According to r2SCAN meta-GGA, Ni substituting for Co (site 2 of 2) in RuCo3Si8 (space group Fmmm) (1 in 6) has a substitution energy E_sub of -0.27 eV. At the GGA-PBEsol level, Zn substituting for Mg in rhombohedral Gd3 Mg1 O1 (space group R-3m, rhombohedral) (site fraction 1/6) shows a DOS near E_F (about ±0.4 eV) of 1.182 states/eV per atom, a spin polarisation near the Fermi level of -0.53 %, a total magnetic moment per cell of 0.116 Bohr magnetons and a largest local magnetic moment (spin contribution) of 6.969 Bohr magnetons. At the TM level, neutral Pd on the Mg site in tetragonal Mg2 Pd9 Ti1 (space group P4/mmm, tetragonal) (48-site supercell) shows a DOS near E_F (about ±0.4 eV) of 0.849 states/eV per atom. According to WC, neutral Ag on the Zn site (14-fold site) in orthorhombic Ag1 Rh2 Zn3 (space group Cmmm, orthorhombic) (24-atom cell, chemical potentials of the pure elements) (remark: doubtful: it includes the strain energy of another functional's geometry) has a formation energy E_f of 1.21 eV.